{"compound": "Zr2CP", "space_group": "P4/mmm", "method": "DFT-LDA", "remark": "doubtful: it includes the strain energy of another functional's geometry", "mixing energy relative to ZrC and ZrP in the Fm-3m structure [meV/atom]": 257.7}